When a defect pair of Zn on the Ga site and Ge on the Ga site (Zn_{Ga}–Ge_{Ga}) in alpha-gallium nitride is calculated with HSE06 hybrid DFT, the association energy (EF at the VBM, energy cost of separating the pair) is 0.18 eV, the association energy (EF at midgap, energy cost of separating the pair) is 0.52 eV, the association energy (EF at the CBM, energy cost of separating the pair) is 0.52 eV and the association energy (neutral defects, energy cost of separating the pair) is 3.38 eV.